## trigonal AuSb₂GaSe₅ (P3m1)
PW91 results
remark: doubtful: it includes the strain energy of another functional's geometry
formation energy: -0.21 eV/atom

## W2O3S3 (Cmm2)
PBE results
remark: doubtful: it includes the strain energy of another functional's geometry
formation energy: -1.13 eV/atom

## trigonal Sn₃Si (P3m1)
r2SCAN results
formation energy: 0.14 eV/atom

## tetragonal Ta₂MoSi₆ (I4/mmm)
MACE-MPA-0 (machine-learned potential) results
formation energy: -0.45 eV/atom

## orthorhombic Ba₂OCl₂ (Cmmm)
MACE-MPA-0+D3(BJ) (machine-learned potential) results
formation energy: -2.67 eV/atom

## orthorhombic copper indium oxide (Pna2₁)
SevenNet-0 (machine-learned potential) results
formation energy: -0.95 eV/atom

## hexagonal BaInBi (P6₃/mmc)
PBEsol+D3(BJ) results
remark: doubtful: it includes the strain energy of another functional's geometry
formation energy: -0.53 eV/atom

## orthorhombic Fe₄GaAlB₄ (Cmmm), spins ferromagnetic
PBE results
formation energy: -0.32 eV/atom

## YSc2InN4 (R3m)
PBEsol results
remark: doubtful: it includes the strain energy of another functional's geometry
formation energy: -1.48 eV/atom

## tetragonal MgScSe₂I (I4̄m2)
PET-MAD-S 1.6 (machine-learned potential) results
formation energy: -1.43 eV/atom

## HfTiSe4 (Cmmm)
r2SCAN results
formation energy: -1.27 eV/atom

## monoclinic In₃PAs₂ (C2), C2 order with 50% unlike pairs
PET-OMAD-S+D3(BJ) (machine-learned potential) results
formation energy: -0.13 eV/atom

## orthorhombic CaIn₂Al₂ (Imm2)
SevenNet-l3i5 (machine-learned potential) results
formation energy: -0.19 eV/atom

## rock salt germanium(II) sulfide
LAK results
remark: doubtful: it includes the strain energy of another functional's geometry
formation energy: -0.07 eV/atom
expt.: GeS (Pnma): formation enthalpy = -69 kJ/mol, or -0.358 eV/atom (298 K)

## tetragonal TiWRh₃Co₃ (P4̄m2)
SevenNet-0 (machine-learned potential) results
formation energy: -0.31 eV/atom

## monoclinic P₄S₃Se₃ (Cm)
r2SCAN results
remark: doubtful: it includes the strain energy of another functional's geometry
formation energy: 0.04 eV/atom

## monoclinic In₃Ag₅O₄ (Cm)
rev-vdW-DF2 results
formation energy: -0.33 eV/atom

## cubic NaCaHfNbO₆ (F4̄3m)
LDA results
formation energy: -3.26 eV/atom

## Mg3HgS4 (P3m1)
PBE results
remark: doubtful: it includes the strain energy of another functional's geometry
formation energy: -1.12 eV/atom

## cubic TiNbN₂ (Fd3̄m)
MACE-MPA-0 (machine-learned potential) results
formation energy: -1.38 eV/atom

## tetragonal Sc₃B₂N₅ (I4/mmm)
PET-OMAD-S (machine-learned potential) results
formation energy: -0.61 eV/atom

## LaIn2Sn (P4/mmm)
PBE results
formation energy: -0.54 eV/atom

## tetragonal GeNi₂O₄ (I4̄2m)
r2SCAN results
remark: doubtful: it includes the strain energy of another functional's geometry
formation energy: -1.19 eV/atom

## tetragonal gallium monoselenide (I4/mcm)
r2SCAN results
formation energy: -0.47 eV/atom
expt.: GaSe (phase not stated): formation enthalpy = -38.5 kcal/mol, or -0.835 eV/atom (298 K)